compound  symmetry  system  theory  remark  result
lanthanum copper aluminum oxide LaCu3Al4O12  #204  neutral oxygen vacancy (VO)  r2SCAN meta-GGA  -  ΔM_tot per vacancy 2 Bohr magnetons
sodium hafnium oxide Na8HfO6  #148  (0001) surface  r2SCAN meta-GGA  on (0001), C next to Na, H to O  dissociative chemisorption energy of CH4 with fragments on neighbouring sites at the r²SCAN level 0.16 eV